Simulation summary

crystal	symmetry	functional	result
monoclinic NbO<sub>8</sub>V<sub>3</sub>	P2/m	DFT (PBE)	density of states within about 0.4 eV of the Fermi level 0.478 states/eV per atom; spin polarisation near the Fermi level 92.20 %
orthorhombic Cr<sub>3</sub>Fe<sub>3</sub>Ge<sub>2</sub>	Amm2	DFT (PBEsol)	formation energy -0.03 eV per atom
trigonal AlGaInP<sub>3</sub>	P3m1	mBJ	hole mass (harmonic mean over directions) 0.347 m_e
cubic CeOS	F-43m	r²SCAN+D3(BJ)	formation energy -2.43 eV per atom